DFT (r2SCAN) gives KLi2AsBr6 in R-3 a volume of 31.0 Å^3/atom.